Simulation summary

- Ca2HgBr6 in C2/m, Br_i^{×}, 27-atom cell, from the pure elements: rVV10 (remark: doubtful) formation energy 0.9 eV
- GdSI, Cl_S in a sheet, 1 in 12: HSE06 hybrid DFT calculated widest gap near the Fermi level 3.270 eV, net spin moment of the cell 85 μB, largest spin moment on one atom 7.059 μB
- A15 Ta3Au in Pm-3n, Mn_Ta, 1 in 24: r2SCAN meta-GGA lattice constant a 5.199 Å, mean distance from the doped site to its 14 nearest neighbours 3.010 Å, change in volume per atom -0.590 %
- Sr5Pd2In in Fmmm, Ba substituting for Sr (3-fold site), 1 in 20: r2SCAN meta-GGA substitution energy 0.1 eV
- ordered In0.6Ga0.4As0.8Sb0.2(0 1 0) surface in Cm, 6.4 Å film: HISS calculated band gap 1.1 eV
- NiAs-type BaO in P63/mmc, (11-20) surface, 3.7 Å film: HSE06 hybrid DFT electron affinity 0.7 eV; vs expt.: BaO (Fm-3m): electron affinity = 1 eV (single crystal, approximate value, optical)
- SnPtO4(0 1 0) surface in Cmmm, 9.9 Å film: MS0 work function 6.1 eV
- BaNi2P3 in P21/c: PET-OMat-S (machine-learned potential) shear modulus (Hill average) 32.12 GPa, Young's modulus (Hill average) 84.34 GPa, highest zone-centre vibration of the computed cell 432.2 cm⁻¹, Poisson's ratio (Hill average) 0.313, longitudinal speed of sound in a polycrystal 4.971 km/s, transverse speed of sound in a polycrystal 2.593 km/s
- CaLaPt4 in F-43m, V_Pt^{×}, 24-atom cell: r2SCAN+SOC density of states within about 0.4 eV of the Fermi level 0.570 states/eV per atom
- Sc2AuAl3 in P6_3/mmc: r2SCAN meta-GGA calculated band gap 0.0 eV
- Hf5Ti2C7 in P-1: r2SCAN meta-GGA lattice constant a 3.226 Å, lattice constant b 7.218 Å, lattice constant c 7.891 Å
- Mn2NiO8 in P-3, sheet, 3 layers: MS-B86bl electron affinity 6.8 eV
- Pd2InO4 in C2/c, Ga_In, 1 in 4: DFT (PBEsol) density of states within about 0.4 eV of the Fermi level 0.339 states/eV per atom
- KAgSe(1 0 0) surface in P4/nmm, 4.4 Å film: DFT (PBEsol) electron affinity 2.0 eV
- CaAuAl2(0 0 1) surface in Cmcm, 14.0 Å film: HSEsol (remark: doubtful: it includes the strain energy of another functional's geometry) surface energy 1.5 J/m²
- MgLaGa2Al(1 0 0) surface in I-4m2, 10.8 Å film: DFT (PBEsol) work function 3.9 eV
- Ba2PtPd in P21/m, (100) surface, 5.7 Å film: TM calculated band gap 0.0 eV
- W3MoC4 in Imm2, (100) surface, 5.8 Å film: HSE06 hybrid DFT density of states within about 0.2 eV of the Fermi level 0.431 states/eV per atom
- Ni2GaP, film with its surfaces parallel to the (010) planes, about 8 Å thick (on the ordered crystal's own axes): DFT (PBEsol) lattice constant a 5.175 Å, lattice constant b 6.788 Å, mean distance to the nearest neighbour 2.249 Å, height between the outermost atoms 7.960 Å
- Sr2RuCuO6 in I4/m: r2SCAN meta-GGA (remark: doubtful: it relaxed to a cell whose proportions differ from the given one's by over 8%) elastic constant C13 132.6 GPa, elastic constant C33 170.0 GPa, elastic constant C44 58.70 GPa, largest spin moment on one atom 1.462 μB, Poisson's ratio (Hill average) 0.347, longitudinal speed of sound in a polycrystal 6.055 km/s
- Sn2HfSiO6 in R3, Sn_i^{×}, 40-atom cell: TASK (remark: doubtful) net spin moment of the cell 2 μB
- Al2Te3 in R-3: SevenNet-l3i5 (machine-learned potential) elastic constant C44 13.40 GPa, Poisson's ratio (Hill average) 0.309, longitudinal speed of sound in a polycrystal 3.237 km/s, transverse speed of sound in a polycrystal 1.703 km/s, elastic Debye temperature 188.2 K
- ordered MgTe0.25Se0.25S2.5 in P-1: revTPSS density of states within about 0.4 eV of the Fermi level 0.250 states/eV per atom
- MgHfZn2(1 1 0) surface in Fm-3m, 4.6 Å film: HSE06 hybrid DFT calculated band gap 0.0 eV